Formula & Space group & Case & Method & Remark & Result \\
\hline
Ba1 H4 Ti1 & R-3m & - & rMS-RPBEl & - & density of states within about 0.2 eV of the Fermi level 0.450 states/eV per atom \\
Ba1 Mn1 O6 Sr1 V1 & F-43m & - & AM05+SOC & - & density of states within about 0.2 eV of the Fermi level 0.234 states/eV per atom; largest spin moment on one atom 2.268 μB; largest orbital moment on one atom, in size 0.015 μB \\
Au2 Ba1 Mg2 & I4/mmm & -0.75% uniaxial strain parallel to [001] & DFT (PBEsol) & - & density of states within about 0.2 eV of the Fermi level 0.488 states/eV per atom; energy relative to the unstrained cell 0.213 meV/atom; uniaxial stress, positive in tension -0.332 GPa \\
CuGe2SeTe2 & Imm2 & - & DFT (PBEsol) & doubtful: it relaxed to a cell whose proportions differ from the given one's by over 8% & density of states within about 0.2 eV of the Fermi level 0.463 states/eV per atom \\
Ir2 Nb3 & P4/mmm & lattice fixed to that of V3Ir2 & LAK & doubtful & density of states within about 0.2 eV of the Fermi level 0.692 states/eV per atom \\
MgTiVO4 & Cm & - & WC & not the ground state & density of states within about 0.2 eV of the Fermi level 0.334 states/eV per atom; spin polarisation near the Fermi level 51.04 %; largest spin moment on one atom 2.002 μB \\
Co3 Cu1 Ni4 & Cm & (001) in-plane biaxial strain of +1.5% & r2SCAN meta-GGA & - & density of states within about 0.2 eV of the Fermi level 0.922 states/eV per atom; spin polarisation near the Fermi level -69.53 %; largest spin moment on one atom 2.020 μB; energy relative to the unstrained cell 6.450 meV/atom; mean in-plane stress, positive in tension 6.097 GPa \\
Fe3 Ge1 O4 & I-42m & lattice fixed to that of Cu3GeO4 & r2SCAN+rVV10 & - & density of states within about 0.2 eV of the Fermi level 0.495 states/eV per atom; spin polarisation near the Fermi level -88.64 %; largest spin moment on one atom 3.351 μB \\